formula & case & theory & remark & result \\
\hline
GeSe2 with an amorphous structure & reaction Se-Se + HCl → Se-Cl + H-Se of one molecule with one Se-Se bond, at one 2.44 Å bond picked as typical, with the attacked Se bonded to 1 Ge and 1 Se, and the leaving Se to 1 Ge and 1 Se at an angle of 93° to the bond, at the transition state & r²SCAN+rVV10 & a learned potential made the glass; other bonds change too; the gap nearly closes, so one determinant may be unreliable & atoms-in-molecules (AIM) charge on the Se undergoing attack -0.12 e; AIM charge on the departing selenium atom -0.43 e; atoms-in-molecules (AIM) net charge of the molecule's chlorine -0.53 e; net Bader charge on the transferring H 0.26 e \\
As2Se3 with an amorphous structure & reaction Se-Se + HF → Se-F + H-Se of one molecule with one Se-Se bond, at one 2.35 Å bond picked for a low transition state, for a low product and as typical, with the attacked Se bonded to 1 Se and 1 As, and the leaving Se to 1 Se and 1 As at an angle of 101° to the bond, at the transition state & r²SCAN+rVV10 & a learned potential made the glass; other bonds change too; the highest of 2 saddles; the attacked bond doesn't fully break & atoms-in-molecules (AIM) charge on the Se undergoing attack 0.04 e; AIM charge on the departing selenium atom 0.05 e; atoms-in-molecules (AIM) net charge of the molecule's fluorine -0.73 e; net Bader charge on the transferring H -0.02 e \\